{"compound": "wurtzite-derived MoN4Zn3", "method": "hybrid DFT (HSE06)", "computed minimum direct energy gap [eV]": 3.55, "computed E_g^SOC [eV]": 3.28}